A surface Ru atom (bonded to 9 Ru, and to Ga of the adsorbate; level with the adsorbate-free surface's top heavy atom; one of 3 alike) beside reacted GaCl3 (split into ClGa (on Ru) and 2 × Cl (on Ru)) on uncovered (0001) face of ruthenium (coverage 0.99 per nm²) was studied in RPBE ΔSCF on r2SCAN+rVV10 geometries (remark: its lab check passed, but had no case like this; other products may be lower), where its BE(Ru 3d5/2) relative to the Fermi edge with single-line experimental calibration equals 279.61 eV and its Ru 3d5/2 core-level shift with respect to the substrate line equals -0.38 eV.

Within DD-PBE0 on HSE06 geometries, a Mg atom occupying an Al lattice site (Mg_Al) in alpha-Al2O3 (space group No. 167) (charge 0, spin 1/2, about C1 symmetry, nucleus: Mg with 6 O at 1.90 to 2.34 Å, part of the defect, 2.34 Å from the atom with the most spin) is found to have a ²⁵Mg quadrupolar coupling constant C_Q of 8.99 MHz and a net unpaired spin inside the atomic Voronoi polyhedron of 0.004 electrons.

Within r2SCAN+rVV10, substitutional F on the N site (F_N) in freestanding monolayer h-BN (remark: depends on the cell's size; a lower bound, as the guest's own compounds aren't counted; not checked against measurements) is found to have a formation energy of the neutral defect under B-rich conditions, with μ_F referenced to F2 gas of -0.56 eV and a formation energy of the neutral defect under N-rich conditions, with μ_F referenced to F2 gas of 2.13 eV.

A C atom (in C2H5; bonded to 2 H and C, and to 3 W of the surface) of reacted GaEt3 (split into C4H10Ga (on W) and C2H5 (on W)) on bare W(110) (coverage 0.88 per nm²) was studied in r2SCAN on r2SCAN+rVV10 geometries (remark: other products may be lower), where its Q_Bader of C (ground state) equals -0.55 e, its Bader charge on core-ionised C, counting the hole's positive charge equals -1.23 e and its screening electrons gained by the adsorbate with the core hole (Bader count, which overstates charge transfer) equals 0.72.

Within DFT-HSE06, a Fe atom occupying a Ga lattice site (Fe_Ga) in GaP (remark: less sure for a partly filled d or f shell; this method missed its lab check) is found to have a charge-state transition level (0/1-) referenced to the VBM of 0.68 eV and a charge-state transition level (0/1-) under the CBM of 1.58 eV. Experiment gives GaP (F-43m) a defect level above the valence band of 0.7 eV (for Fe, 300 K, acceptor, main iron level, optical absorption) and a defect level below the conduction band of 0.26 eV (for Fe, acceptor, one of two levels).

Within HSE06 on r2SCAN geometries, a Zn atom (bonded to 4 O; to 5 O without the defect; 2.63 Å from the defect) at an O vacancy (charge 0; the missing O was bonded to 2 Ga and 2 Zn; nearest metals Ga at 1.5 Å, Ga at 1.7 Å, Zn at 2.5 Å, Zn at 2.6 Å and Ga at 3.3 Å) in Ga-Zn-O in the amorphous phase (Ga:Zn at. ratio 5:1) (remark: such values missed their lab check; a learned potential made the glass) is found to have a C_Q(⁶⁷Zn) of 19.4 MHz.

Al on C's site in 3C-SiC (space group F-43m) (charge +3, 2 unpaired electrons, Al relaxed off the site, like an interstitial beside a vacancy, no free-carrier scattering, 1e20 defects/cm³) was studied in HSE06 (partly with r2SCAN force constants) + T-matrix and Boltzmann transport (remark: the same calculation in r2SCAN missed its lab check on dopants that give free carriers; the defect's scattering is probably a little low; leaves out scattering by the defect's spin or reorientation; may not be converged in the phonon mesh; from a small supercell, whose images affect the defect strongly), where its phonon thermal conductivity k_ph at 300 K for a Casimir length of 20 nm equals 25.7 W/mK, its phonon thermal conductivity k_ph at 300 K for a Casimir length of 100 nm equals 48.3 W/mK and its phonon thermal conductivity k_ph at 300 K for a Casimir length of 1000 nm equals 75.1 W/mK.

D0a Cu3Al (r2SCAN structure, axes a < c < b) was studied in LAK + Boltzmann transport with a constant mean free path (remark: the same calculation in r2SCAN missed its lab check), where its Hall carrier density at 295 K from the absolute value of the average Hall coefficient equals 12.1 ×10²² cm⁻³ and its Hall mobility at 295 K normalized to a 1 nm mean free path equals 0.662 cm2/V·s.